First-principles data

| Crystal | Symmetry | System | Functional | Result |
|---|---|---|---|---|
| diamond cubic Si | Fd-3m | Zn on Si's site next to interstitial Li, charge -1, C3v symmetry, atom: the defect's Li, with 1 Zn and 9 Si as neighbours | PBEsol at r²SCAN's lattice | Einstein frequency along the stiffest axis (all other atoms fixed, 64-site supercell, single k-point) 430 1/cm |
| 4H-SiC | - | F_C-P_C pair, 4H polytype, charge +1, C1 symmetry, atom: the defect's F, with 1 Si as neighbours | HSE06 at r²SCAN's lattice | Einstein frequency along the stiffest axis (all other atoms fixed) 602 1/cm |
| alpha-quartz SiO2 | - | F_O-Mg_Si pair, charge -1, C1 symmetry, atom: the defect's F, with 1 Si and 1 Mg as neighbours | DFT-r2SCAN | Einstein frequency along the stiffest axis (all other atoms fixed) 674 1/cm; Einstein wavenumber along the intermediate principal axis (all other atoms fixed) 281 1/cm; single-atom vibrational frequency in the softest direction with all other atoms frozen 227 1/cm |
| monoclinic HfO2 | - | C_O-Sc_Hf pair, charge +3, at a 3-fold site of O, C1 symmetry, atom: the defect's C, with 2 O, 2 Hf and 1 Sc as neighbours | DFT-r2SCAN | Einstein frequency along the stiffest axis (all other atoms fixed) 1057 1/cm; Einstein wavenumber along the intermediate principal axis (all other atoms fixed) 832 1/cm; single-atom vibrational frequency in the softest direction with all other atoms frozen 574 1/cm |
| β-Si3N4 | P63/m | O on N's site next to Si on N's site, charge -1, C1 symmetry, atom: the defect's O, with 2 Si as neighbours | DFT-r2SCAN | Einstein frequency along the stiffest axis (all other atoms fixed) 973 1/cm; Einstein wavenumber along the intermediate principal axis (all other atoms fixed) 453 1/cm; single-atom vibrational frequency in the softest direction with all other atoms frozen 344 1/cm |
| C | Fd-3m | vacancy of C next to interstitial H, charge -1, C3v symmetry, atom: the defect's H, with 1 C as neighbours | DFT-r2SCAN | Einstein frequency along the stiffest axis (all other atoms fixed) 2964 1/cm; Einstein wavenumber along the intermediate principal axis (all other atoms fixed) 1283 1/cm; single-atom vibrational frequency in the softest direction with all other atoms frozen 1270 1/cm |
| monoclinic Ga2O3 | - | C_O-Vac_O pair, charge -2, at a 4-fold site of O and a 3-fold site of O, C1 symmetry, atom: the defect's C, with 4 Ga as neighbours | DFT-r2SCAN | Einstein frequency along the stiffest axis (all other atoms fixed) 895 1/cm; Einstein wavenumber along the intermediate principal axis (all other atoms fixed) 682 1/cm; single-atom vibrational frequency in the softest direction with all other atoms frozen 646 1/cm |
| HfZrO4 | Pc | Ta_Hf-H_i pair, polar orthorhombic phase, Hf and Zr in alternate (001) planes, charge -2, C1 symmetry, atom: the defect's H, with 1 Ta, 4 O, 1 Hf and 1 Zr as neighbours | DFT-r2SCAN | Einstein frequency along the stiffest axis (all other atoms fixed) 1839 1/cm; Einstein wavenumber along the intermediate principal axis (all other atoms fixed) 1325 1/cm; single-atom vibrational frequency in the softest direction with all other atoms frozen 819 1/cm |
| InGaZnO4 | P2/m | N_O-Si_Ga pair, Ga and Zn ordered in rows, charge 0, C1 symmetry, atom: the defect's N, with 1 Si, 1 Ga and 2 Zn as neighbours | DFT-r2SCAN | Einstein frequency along the stiffest axis (all other atoms fixed) 806 1/cm; Einstein wavenumber along the intermediate principal axis (all other atoms fixed) 584 1/cm; single-atom vibrational frequency in the softest direction with all other atoms frozen 449 1/cm |
| baddeleyite (ZrO2) | - | H_i-O_i pair, charge +1, at a 3-fold site of O, C1 symmetry, atom: the defect's O, with 1 O and 2 Zr as neighbours | DFT-r2SCAN | Einstein frequency along the stiffest axis (all other atoms fixed) 664 1/cm; Einstein wavenumber along the intermediate principal axis (all other atoms fixed) 425 1/cm; single-atom vibrational frequency in the softest direction with all other atoms frozen 237 1/cm |
| corundum (Al2O3) | - | Hf_Al-O_i pair, charge +1, C1 symmetry, atom: the defect's O, with 1 O, 1 Al and 1 Hf as neighbours | DFT-r2SCAN | Einstein frequency along the stiffest axis (all other atoms fixed) 867 1/cm; Einstein wavenumber along the intermediate principal axis (all other atoms fixed) 673 1/cm; single-atom vibrational frequency in the softest direction with all other atoms frozen 414 1/cm |